DFT results

compound; case; theory; remark; log10 of the fractional coverage of physisorbed or chemisorbed intact molecules in equilibrium with the gas at 250 °C, not counting reactions
clean (0001) surface of ruthenium; "H2O adsorbed on a full inhibitor layer of butylamine (bound by BuNH2 → C4H10N* + ½ H2; 2.5 per nm²), 10 Pa gas pressure, 1.57 nm² cell"; transition-state theory on optB88-vdW//r2SCAN+rVV10; r2SCAN+rVV10 missed its lab check on layers' densities and losses; -4.8
amorphous InGaZnO₄ with 6.9 OH/nm²; "bis(ethylcyclopentadienyl)ruthenium adsorbed on a full inhibitor layer of butanethiol (bound by BuSH + OH* → C4H9S* + H2O; 5.2 per nm²), 10 Pa gas pressure, 1.16 nm² cell"; transition-state theory on rev-vdW-DF2//r2SCAN+rVV10; "not checked against measurements; one patch of a glass that a learned potential made; the slab has a lower form; with estimated vibrations"; -9.1
4H-SiC(0001) slab with every top-layer silicon atom terminated by one hydrogen atom; MoOCl4 adsorbed, 10 Pa gas pressure, 0.98 nm² cell; transition-state theory on optB88-vdW//r2SCAN+rVV10; "not checked against measurements; an electron probably moves on adsorption; on the hexagonally stacked one of this polytype's two terraces"; -8.1
clean (110) surface of tungsten; "bis(cyclopentadienyl)dimethylhafnium adsorbed on a full inhibitor layer of bis(dimethylamino)dimethylsilane (bound by SiMe2(NMe2)2 → SiC4H12N* + C2H6N*; 1.3 per nm²), 10 Pa gas pressure, 1.48 nm² cell"; transition-state theory on r2SCAN+rVV10; "not checked against measurements; with estimated vibrations"; -7.5